Q: What does MACE-MPA-0 (machine-learned potential) give for TaSiC$_2$ (#156)?
A: The lowest optical phonon frequency at Γ (imaginary shown as negative) is 27.46 cm⁻¹.

Q: What does PBE+D3(BJ) give for Na$_4$SrSe$_2$F$_2$ (#123)?
A: The lowest optical phonon frequency at Γ (imaginary shown as negative) is -25.87 cm⁻¹.

Q: What does GFN1-xTB (tight binding) give for ordered Ga$_{0.2}$Al$_{0.8}$As (#8)?
A: The lowest optical phonon frequency at Γ (imaginary shown as negative) is 54.71 cm⁻¹.

Task: estimate the PBE+D3(BJ) result for TiPI (#156) (on the lattice of ZrPI).
Answer: lowest optical phonon frequency at Γ (imaginary shown as negative) 98.77 cm⁻¹

Q: What does r2SCAN give for CuPtSb (#216)?
A: The lowest optical phonon frequency at Γ (imaginary shown as negative) is 134.2 cm⁻¹.

Q: What does PET-MAD-S 1.6 (machine-learned potential) give for PbWO$_4$ (#141)?
A: The lowest optical phonon frequency at Γ (imaginary shown as negative) is 27.87 cm⁻¹.

Task: estimate the rVV10 result for ZrSSe (P3m1).
Answer: lowest optical phonon frequency at Γ (imaginary shown as negative) 105.8 cm⁻¹

Q: What does PBEsol give for KCdSb (P4/nmm) (+3% biaxial strain in the (001) plane, other dimensions held)?
A: The lowest optical phonon frequency at Γ (imaginary shown as negative) is 40.57 cm⁻¹.

Task: estimate the MACE-MPA-0 (machine-learned potential) result for HfWSe$_2$Te$_2$ (#10).
Answer: lowest optical phonon frequency at Γ (imaginary shown as negative) -46.79 cm⁻¹

Task: estimate the PBE+D3(BJ) result for 2H-SnS$_2$ (#164) (+1.6% biaxial strain in the (0001) plane).
Answer: lowest optical phonon frequency at Γ (imaginary shown as negative) 194.4 cm⁻¹

Task: estimate the SevenNet-l3i5+D3(BJ) (machine-learned potential) result for 1T-SnSe$_2$ (#164).
Answer: lowest optical phonon frequency at Γ (imaginary shown as negative) 112.8 cm⁻¹

Task: estimate the PET-OMat-S (machine-learned potential) result for Mo$_2$Cr$_2$CN$_3$ (#156).
Answer: lowest optical phonon frequency at Γ (imaginary shown as negative) 124.9 cm⁻¹

Task: estimate the SevenNet-l3i5 (machine-learned potential) result for BaCrSb2 (I4/mmm) (remark: doubtful: it relaxed to a cell whose proportions differ from the given one's by over 8%).
Answer: lowest optical phonon frequency at Γ (imaginary shown as negative) -86.40 cm⁻¹

Task: estimate the EAM (force field) result for WMo$_6$ (#69).
Answer: lowest optical phonon frequency at Γ (imaginary shown as negative) 62.33 cm⁻¹

Task: estimate the PET-OMat-S (machine-learned potential) result for HfZrCuAl (#216).
Answer: lowest optical phonon frequency at Γ (imaginary shown as negative) 109.0 cm⁻¹

Q: What does GFN1-xTB (tight binding) give for ReW2NbSe8 (Pmm2) (remark: doubtful: it relaxed to a cell whose proportions differ from the given one's by over 8%)?
A: The lowest optical phonon frequency at Γ (imaginary shown as negative) is 21.95 cm⁻¹.